CsCdBi (space group P4/nmm), +5.4% shear strain between [100] and [001] / r2SCAN meta-GGA / calculated E_g 0.00 eV
CaGe4O9 (space group C2), biaxially strained by -1% in the (010) plane / r2SCAN meta-GGA / static ε_r 11.5
MnAl5 (space group P-62m), +1.5% biaxial strain parallel to (0001), zero out-of-plane strain / GGA-PBEsol / E(ε) − E(0) 5.911 meV/atom / average in-plane stress (tensile positive) 4.270 GPa
Ca2AuAs (space group Fm-3m) / WC / cell volume per atom 22.9 Å³/atom
Ca2Pd3Zn (space group R-3m) / r2SCAN meta-GGA / E_form -0.74 eV atom⁻¹
cubic spinel zinc silicate / HSE06+BSE / index of refraction n at a wavelength of 589 nm accounting for electron-hole attraction 1.869 [experiment: Zn2SiO4 (willemite): refractive index = 1.691 (natural mineral)]
PbSi7C2Ge6 (space group Imm2), uniaxial strain ∥ [001]: -0.8% / GGA-PBEsol / lowest q = 0 optical phonon frequency ν_opt (minus sign if imaginary) 20.72 cm^-1
BaMnWO6 (space group P312), -1% uniaxial strain along [11-20] / HSE06 hybrid DFT (remark: without LO-TO splitting) / maximum zone-center phonon frequency (no LO-TO splitting) 824 cm^-1
Mg4STe3 (space group Cm), biaxially strained by -1% in the (001) plane / r2SCAN meta-GGA / E(ε) − E(0) 1.021 meV/atom / average in-plane stress (tensile positive) -0.537 GPa
CdHfZn (space group I4mm) / OFR2 / cell volume per atom 18.2 Å³/atom
Cs6OTe2 (space group P-3m1) / PBEsol+D4 / calculated E_g 1.87 eV
NbSi2C3 (space group P63mc) / r2SCAN meta-GGA / calculated density 4.404 g/cm^3 / average nearest-neighbor distance 1.929 Å / length of lattice vector a 3.156 Å / length of lattice vector c 16.18 Å / average nearest-neighbor distance at the 4-coordinate Nb site 2.079 Å
VRh2Pd (space group P4/mmm) / r2SCAN meta-GGA / ρλ figure of merit for c-axis transport 8.816 10⁻¹⁶ Ω m²
Ge5Si3 (space group Pm), biaxially strained by +2.4% in the (001) plane / HSE06 hybrid DFT (remark: doubtful) / calculated lowest direct band-gap energy E_dir 0.653 eV
TiNbCu2 (space group P4/mmm) / r²SCAN+D3(BJ) / calculated E_g 0.00 eV
TaRhAl (space group Imma) / r2SCAN meta-GGA / cell volume per atom 15.1 Å³/atom